First-principles data

Q: What does RPBE give for hexagonal SiC (#186) (4H, uniaxial tensile stress along [2-1-13]) (remark: not checked against measurements)?
A: The engineering tensile strain at peak stress is 16.1 %.